With DFT (r2SCAN), we obtain for the Nb-Mo-Zn-Ga compound NbMoZn<sub>4</sub>Ga<sub>2</sub> [P4/mmm] a formation energy of -0.18 eV/atom.